First-principles data

| Formula | Space group | Case | Theory | Remark | Result |
|---|---|---|---|---|---|
| β-Si3N4 | - | silicon-aluminum pair (Si_{N}–Al_{Si}), N site type: 3 × Si at mean 1.73 Å, spin polarization 1 μB at q = +3 and 0 μB at q = +2, metastable minimum used for q = +3 | HISS | it has rearranged away from the named sites; one charge is never the lowest (negative U); this method missed its lab check | transition level above valence band (+3/+2) 0.39 eV; transition level below conduction band (+3/+2) 6.23 eV |
| 3C-SiC | - | platinum-for-silicon substitution, minimum-energy configuration at every charge state | HSE | the spin is unsure; not checked against measurements | transition level above valence band (+1/0) 1.22 eV; pressure coefficient of the transition level's height above the valence band (+1/0) 4 meV/GPa; pressure coefficient of the transition level's depth below the conduction band (+1/0) -7 meV/GPa |
| Al4Sb3As | P-43m | interstitial Cr, an ordered alloy | HSE | a lower state may be missing; spin-orbit coupling matters here, and is left out; less sure for a partly filled d or f shell; a charge may not be stable; this method missed its lab check | transition level above valence band (+2/+1) 0.09 eV; transition level below conduction band (+2/+1) 1.33 eV |
| antimonselite (Sb2Se3) | - | molybdenum interstitial defect | r2SCAN+rVV10 with HSE06 band edges | a lower state may be missing; less sure for a partly filled d or f shell | transition level above valence band (+3/-2) 1.00 eV; transition level below conduction band (+3/-2) 0.42 eV |
| gallium nitride (GaN) | - | vacancy-magnesium pair (Vac_{Ga}–Mg_{Ga}), spin magnetic moments of 1 and 0 μB in charge states +1 and 0, respectively | HISS | this method missed its lab check | transition level above valence band (+1/0) 1.51 eV; transition level below conduction band (+1/0) 2.55 eV |
| single interstitial Ag atom in a-In2O3 | - | cell average, taking the minimum-energy configuration from each cell | HSE06 on r2SCAN geometries | not checked against measurements; a learned potential made the glass | transition level above valence band (+2/+1) 1.10 eV |
| Al7BN8 | Cm | interstitial Au, an ordered alloy | HSE | a lower state may be missing; spin-orbit coupling matters here, and is left out; less sure for a partly filled d or f shell; a charge may not be stable; the host's gap may be too narrow; this method missed its lab check | transition level above valence band (-1/-2) 4.46 eV; transition level below conduction band (-1/-2) 0.59 eV |
| (OH)_Te substitutional defect in an isolated GaTe monolayer | - | - | r2SCAN+rVV10 | such values missed their lab check | transition level above valence band (+1/0) 0.81 eV; transition level below conduction band (+1/0) 1.04 eV; transition level relative to the vacuum level (+1/0) -4.73 eV; transition level above valence band (0/-1) 1.23 eV; transition level below conduction band (0/-1) 0.61 eV; transition level relative to the vacuum level (0/-1) -4.30 eV |
| aluminum nitride (AlN) | - | scandium-oxygen pair (Sc_{Al}–O_{N}), minimum-energy configuration at every charge state | HSE | not checked against measurements | transition level above valence band (+1/0) 4.80 eV; pressure coefficient of the transition level's height above the valence band (+1/0) 13 meV/GPa; pressure coefficient of the transition level's depth below the conduction band (+1/0) 31 meV/GPa |
| zincblende BP | F-43m, no. 216 | iridium-for-boron substitution | G0W0@r2SCAN + r2SCAN relaxation energies | spin-orbit coupling matters here, and is left out; less sure for a partly filled d or f shell; a charge may not be stable; not converged with the cell's size; not checked against measurements | transition level above valence band (0/-1) 1.90 eV |
| Si | - | tellurium-tellurium pair (Te_{Si}–Te_{Si}), minimum-energy configuration at every charge state | DD-r2SCAN | - | transition level above valence band (+1/0) 0.99 eV; pressure coefficient of the transition level's height above the valence band (+1/0) -13 meV/GPa; pressure coefficient of the transition level's depth below the conduction band (+1/0) -4 meV/GPa |
| one additional La atom in an amorphous borosilicate network with four B atoms per 15 Si atoms | - | cell average, taking the minimum-energy configuration from each cell | r2SCAN+rVV10 on r2SCAN geometries | not checked against measurements; the glass is a bond-switching model | transition level above valence band (+3/+1) 2.19 eV; transition level above valence band (+1/0) 4.71 eV |
| an extra Cr atom in hydrogenated amorphous silicon carbonitride (SiCN:H) with 39% H | - | mean over cells' lowest sites | r2SCAN+rVV10 on r2SCAN geometries | not checked against measurements; the glass is a bond-switching model; inside a band | transition level above valence band (+3/+2) -0.81 eV |
| m-HfO2 | - | copper-lanthanum pair (Cu_{i}–La_{Hf}), minimum-energy configuration at every charge state | DD-r2SCAN | not checked against measurements | transition level above valence band (+2/+1) 1.22 eV; pressure coefficient of the transition level's height above the valence band (+2/+1) -8 meV/GPa; pressure coefficient of the transition level's depth below the conduction band (+2/+1) 16 meV/GPa |
| magnesium oxide (MgO) | - | lead-for-magnesium substitution, spin magnetic moments of 1 and 0 μB in charge states +1 and 0, respectively | HISS | this method missed its lab check | transition level above valence band (+1/0) 3.72 eV; transition level below conduction band (+1/0) 4.09 eV |
| single interstitial Ni atom in a-LaAlO3 | - | cell average, taking the minimum-energy configuration from each cell | PBEsol on r2SCAN geometries | not checked against measurements; a learned potential made the glass | transition level above valence band (+1/0) 1.79 eV |
| single interstitial Ni atom in a-GeS2 | - | cell average, taking the minimum-energy configuration from each cell | DD-PBE0 on r2SCAN geometries | not checked against measurements; a learned potential made the glass; the guest binds to a flaw of the glass in some cells | transition level above valence band (+2/+1) 0.47 eV; transition level above valence band (+1/0) 0.82 eV; transition level above valence band (0/-1) 1.78 eV |
| rhombohedral LaAlO3 | R-3c | Si on O's site | HSE | r2SCAN misplaces the host's 4f levels; an unsure finite-size correction; the host's gap may be too narrow | transition level above valence band (+6/+4) 2.64 eV; transition level below conduction band (+6/+4) 2.84 eV |
| 2H-MoTe2 | - | platinum-for-molybdenum substitution | DD-RSH-CAM | spin-orbit coupling matters here, and is left out; less sure for a partly filled d or f shell; a charge may not be stable | transition level above valence band (-1/-2) 1.03 eV; transition level below conduction band (-1/-2) 0.11 eV |
| ferroelectric LiNbO3 | R3c | Fe on Nb's site | HSE | a less sure level; less sure for a partly filled d or f shell; the host's gap is unsure; this method missed its lab check | transition level above valence band (+4/0) 1.52 eV; transition level below conduction band (+4/0) 3.61 eV; transition level above valence band (0/-2) 1.63 eV; transition level below conduction band (0/-2) 3.50 eV; transition level above valence band (-2/-3) 3.98 eV; transition level below conduction band (-2/-3) 1.15 eV |
| rhombohedral Bi2Se3 | R-3m | Mo on Bi's site | r2SCAN+rVV10 with HSE06 band edges | spin-orbit coupling matters here, and is left out; less sure for a partly filled d or f shell; a charge may not be stable; this method missed its lab check | transition level above valence band (+3/+2) 0.08 eV; transition level below conduction band (+3/+2) 0.72 eV; transition level above valence band (+2/+1) 0.10 eV; transition level below conduction band (+2/+1) 0.71 eV; transition level above valence band (+1/0) 0.22 eV; transition level below conduction band (+1/0) 0.59 eV |
| zinc oxide (ZnO) | - | sulfur-lithium pair (S_{O}–Li_{Zn}), minimum-energy configuration at every charge state | HSE | its two charges lie on unlike sites or axes; not checked against measurements | transition level above valence band (+1/-1) 0.97 eV; pressure coefficient of the transition level's height above the valence band (+1/-1) -11 meV/GPa; pressure coefficient of the transition level's depth below the conduction band (+1/-1) 28 meV/GPa |
| cubic ordered InAs0.25P0.75 | P-43m, no. 215 | nickel interstitial defect, ordered phase of the alloy | DD-RSH-CAM | a lower state may be missing; less sure for a partly filled d or f shell; this method missed its lab check | transition level above valence band (+2/+1) 0.69 eV; transition level below conduction band (+2/+1) 0.48 eV |
| α-quartz SiO2 | - | gallium-arsenic pair (Ga_{Si}–As_{Si}), minimum-energy configuration at every charge state | DD-r2SCAN | the pair may not be bound; its two charges lie on unlike sites or axes; not checked against measurements | transition level above valence band (0/-2) 7.38 eV; pressure coefficient of the transition level's height above the valence band (0/-2) 65 meV/GPa; pressure coefficient of the transition level's depth below the conduction band (0/-2) 64 meV/GPa |